DFT results

Calculations on Na3H2At (I4/mmm, #139) with PBEsol yield an elastic constant C13 of 6.76 GPa, an elastic constant C33 of 35.20 GPa and an elastic constant C44 of 8.19 GPa. With PBEsol, we obtain for TiRhAl2 (P-6m2, #187) an elastic constant C13 of 106.5 GPa, an elastic constant C33 of 266.3 GPa, an elastic constant C44 of 99.19 GPa, a Poisson's ratio (Hill average) of 0.268, a longitudinal speed of sound in a polycrystal of 6.508 km/s and a transverse speed of sound in a polycrystal of 3.661 km/s. Calculations on Cd5SeTe4 (R3m) with PBEsol yield an elastic constant C13 of 29.47 GPa, an elastic constant C33 of 69.71 GPa, an elastic constant C44 of 12.36 GPa, a Poisson's ratio (Hill average) of 0.350, a longitudinal speed of sound in a polycrystal of 3.263 km/s and a transverse speed of sound in a polycrystal of 1.568 km/s. With PBEsol, we obtain for RhCu (P4/nmm, #129) an elastic constant C13 of 181.3 GPa, an elastic constant C33 of 244.9 GPa, an elastic constant C44 of 130.0 GPa, a Poisson's ratio (Hill average) of 0.311, a longitudinal speed of sound in a polycrystal of 5.551 km/s and a transverse speed of sound in a polycrystal of 2.909 km/s. With PBEsol, we obtain for Sc2ZrGa (P4/mmm, #123) an elastic constant C13 of 66.83 GPa, an elastic constant C33 of 102.4 GPa, an elastic constant C44 of 76.38 GPa, a Drude plasma energy (mean over directions) of 3.847 eV, a Drude plasma energy (in the basal plane) of 4.211 eV and a resistivity times mean free path, ρλ (mean over directions) of 12.12 10⁻¹⁶ Ω m². With HSE06, we obtain for Rh2ZnGe (P4/mmm, #123) an elastic constant C13 of 149.2 GPa, an elastic constant C33 of 264.0 GPa, an elastic constant C44 of 39.05 GPa, a Poisson's ratio (Hill average) of 0.382, a longitudinal speed of sound in a polycrystal of 5.020 km/s and a transverse speed of sound in a polycrystal of 2.196 km/s. Calculations on HfGeS2 (R-3m, #166) with PBEsol yield an elastic constant C13 of 21.44 GPa, an elastic constant C33 of 176.1 GPa, an elastic constant C44 of 8.12 GPa, a Drude plasma energy (mean over directions) of 5.135 eV, a Drude plasma energy (in the basal plane) of 5.563 eV and a Drude plasma energy (along c) of 4.150 eV. With PBEsol, we obtain for KGaTe2 (I4/mcm, #140) an elastic constant C13 of 8.37 GPa, an elastic constant C33 of 60.10 GPa, an elastic constant C44 of 10.87 GPa, a Poisson's ratio (Hill average) of 0.246, a longitudinal speed of sound in a polycrystal of 2.781 km/s and a transverse speed of sound in a polycrystal of 1.615 km/s.